Computed values

At the r²SCAN+rVV10 level, an In atom (in ClIn; bonded to Cl, and to 3 Rh of the surface) of reacted InCl3 (split into ClIn (on Rh) and 2 × Cl (on Rh)) on clean (111) surface of rhodium (areal coverage of 1.01 per square nanometer) (remark: other products may be lower) shows a bond length In-Cl of 2.31 Å, a shortest bond length In-Rh (to the surface) of 2.66 Å, a longest bond length In-Rh (to the surface) of 2.67 Å and a height above the adsorbate-free surface's top heavy atom of 2.2 Å.